Simulation summary

compound & space group & functional & remark & CBM effective mass [m0] & lab value \\
\hline
orthorhombic In₂O₃ (indium oxide) & #36 & HSEsol & - & 0.30 & In2O3 (cubic, Ia-3): electron mass = 0.3 m_e \\
monoclinic C₆H₆INO & #4 & LDA & doubtful & 4.76 & - \\
tetragonal CO₂ (carbon dioxide) & #136 & r2SCAN+D3(BJ) & - & 0.71 & - \\
C8H18N2Te4 & C2/m & optB88-vdW & - & 1.24 & - \\